Calculated properties

formula & space group & system & theory & remark & specific surface energy [J/m²] \\
\hline
Sr2Ca & I4/mmm & (110) surface, 5.8 Å film & HSE06 & doubtful: it includes the strain energy of another functional's geometry & 0.36 \\
Hf₂Zr₃N₄ & P3̄m1 & (101̄1) facet, thickness t = 8.2 Å & LDA & doubtful: it includes the strain energy of another functional's geometry & 2.59 \\
LaAgSeTe & R3̄m & (112̄0) facet, thickness t = 11.8 Å & HISS & doubtful: it includes the strain energy of another functional's geometry & 0.46 \\
CaNiSi3 & I4mm & (100) surface, 6.1 Å film & HSE06 & doubtful: it includes the strain energy of another functional's geometry & 1.08 \\
Sc₂HfRu₃ & P4/mmm & (101) facet, thickness t = 9.1 Å & MACE-MPA-0 (machine-learned potential) & - & 2.28 \\
YPt₂Al & R3̄m & (112̄0) facet, thickness t = 8.7 Å & MS-PBEl & doubtful: it includes the strain energy of another functional's geometry & 1.53 \\
ordered BaSe₀.₅Te₀.₅ & R3̄m & (112̄0) facet, thickness t = 19.0 Å & PBEsol & - & 0.59 \\
ZrMn₆Ge₆ & P6/mmm & (101̄1) facet, thickness t = 7.7 Å & PET-OMat-S (machine-learned potential) & - & 1.47 \\
YTe2 & P4/nmm & (100) surface, 19.7 Å film & HSE12s & doubtful: it includes the strain energy of another functional's geometry & 0.40 \\
Ce₂Ni₂Sn & Immm & (010) facet, thickness t = 11.5 Å & PBEsol & - & 1.26 \\
CsCl-type RhZn & - & (110) facet, thickness t = 18.9 Å & BLYP & doubtful: it includes the strain energy of another functional's geometry & 1.30 \\
AgCu₃Au₄Sn₄ & C2/m & (010) facet, thickness t = 13.1 Å & PBEsol & - & 0.84 \\
Ta₄Ga₂N & Pbam & (010) facet, thickness t = 14.7 Å & rev-vdW-DF2 & doubtful: it includes the strain energy of another functional's geometry & 2.93 \\
YFeAl₄ & Pmma & (001) facet, thickness t = 6.7 Å & PBEsol & - & 1.52 \\
MoGaO₄ & I4₁md & (110) facet, thickness t = 6.9 Å & PET-OMat-S (machine-learned potential) & - & 0.95 \\
NbCu2 & I4/mmm & (110) surface, 9.6 Å film & PBEsol & - & 2.15 \\
L21 DyAu₂In & - & (110) facet, thickness t = 9.8 Å & PBEsol & - & 0.93 \\
La₂H₅ & I4₁/amd & (110) facet, thickness t = 7.8 Å & PET-OMat-S (machine-learned potential) & - & 0.73 \\
Sr₄SnP & P4/mmm & (101) facet, thickness t = 13.1 Å & HSE06 & doubtful: it includes the strain energy of another functional's geometry & 0.41 \\
USb & Fm3̄m & (110) facet, thickness t = 8.6 Å & LDA & - & 1.49 \\
MnGa₂O₄ & C2/m & (010) facet, thickness t = 6.0 Å & SevenNet-l3i5 (machine-learned potential) & not the ground state & 0.78 \\
Hf₄NbC₅ & I4/m & (100) facet, thickness t = 10.8 Å & PET-OMat-S (machine-learned potential) & - & 2.27 \\
BaIrRhP₂ & I4̄m2 & (100) facet, thickness t = 3.9 Å & HSE06 & doubtful: it includes the strain energy of another functional's geometry & 1.13 \\
Pd₆Sn₂Si & P6̄2m & (101̄0) facet, thickness t = 6.0 Å & r2SCAN & - & 1.28 \\